Simulation summary

At the PET-OMAD-S (machine-learned potential) level, ordered Ag2HgSnSe0.5S1.5Te2 (Cm) shows a transverse elastic wave velocity in the polycrystal of 1.397 km/s and a Debye temperature (elastic) of 153.5 K.